{"formula": "hexagonal La2O2S", "sg": "P-3m1", "xc": "DFT-PBEsol", "static dielectric constant": 16.3}